DLPNO-CCSD(T)/CBS//B3LYP-D4 plus ωB97M-V/SMD solvation run on Si–H cleavage reaction of Si(OH)3-H with NH2O⁻ in water, 3 additional explicit water molecules, 1 M etchant, associative mechanism (remark: this method missed its lab check; in ωB97M-V/SMD it lies below a neighboring minimum, so is no barrier from that side) finished: Gibbs energy of the third transition state relative to the separated reactants (H transfer, 25 °C) = 19.8 kJ/mol
RPBE//rev-vdW-DF2 run on C2H2 adsorbed on Al-terminated Ni2Al3(10-11) (remark: the same calculation in rev-vdW-DF2 missed its lab check on binding energies) finished: harmonic free energy of adsorption at 10 Pa (200 °C) = -1.04 eV, harmonic free energy of adsorption at 10 Pa (300 °C) = -0.78 eV, harmonic free energy of adsorption at 10 Pa (400 °C) = -0.52 eV
rev-vdW-DF2 run on reaction Ni(EtCp)* → Ni* + (EtCp)* on Ni/Si-terminated NiSi(010) (axes b < a < c) finished: Ni-C distance in the transition state (breaking bond) = 2.19 Å, magnitude of the transition state's imaginary frequency (rigid slab) = 67 cm-1, net Bader charge on the adsorbate in the transition state = -1.40 e, zero-point correction to the forward barrier = -0.07 eV
PBE0-D3(BJ) on r2SCAN+rVV10 geometries run on glassy Sc2O3, one H2 molecule, most stable site in a single supercell, center 2.25 Å from the nearest unperturbed host atom, shortest guest–host distance d(H–O) = 2.06 Å (remark: not checked against measurements; a learned potential made the glass; for the intact gas, which may also react with the glass) finished: solution energy (from the free gas, negative if bound) = 0.04 eV
harmonic transition-state theory on r2SCAN+rVV10//rev-vdW-DF2 run on decomposition of surface-bound BHOC(CH3)(CHC(CH3)(O)) to adsorbed acetylacetonate and adsorbed BH on iridium (100), acac: acetylacetonate (remark: the same calculation in rev-vdW-DF2 missed its lab check on barriers) finished: log10 of the forward rate constant in s⁻¹ (200 °C) = 5.8, log10 of the forward rate constant in s⁻¹ (300 °C) = 7.0, log10 of the forward rate constant in s⁻¹ (400 °C) = 7.9, log10 of the backward rate constant in s⁻¹ (300 °C, per site at unit coverages) = 2.2
r2SCAN-D4//ωB97X-D3(BJ) run on gas-phase reaction MoO2Br2 + Si(OOH)(OSiH3)3 → MoO(OOSi(OSiH3)3)(OH)Br2, second reactant: a molecular model of a hydroperoxide; surface modeled: silica (remark: not checked against measurements; the new group bends back onto the metal, which a surface may not allow) finished: reaction enthalpy at 298 K = -28.7 kJ/mol
rev-vdW-DF2 run on reaction SiH3N(CH3)2* → N(CH3)2* + SiH3* on Si-terminated IrSi(011) (axes b < a < c) precovered with 5.1 F per nm², slab area 1.57 × 10⁻¹⁴ cm² per cell (remark: this method missed its lab check on clean surfaces' barriers; the surface itself rearranges; only an estimate, as no saddle converged; the clean surface's value is doubtful) finished: energy of the transition state less that on the clean surface, both relative to the gas = 0.98 eV
r2SCAN with HSE06 band edges + a polaron self-interaction correction run on InAl3P4 [P-43m], substitutional Na on the Al site (Na_Al), alloy with an ordered atomic arrangement (remark: a charge may not be stable; the host's gap may be too narrow) finished: transition level above valence band (-1/-2) = 1.18 eV, transition level below conduction band (-1/-2) = 1.22 eV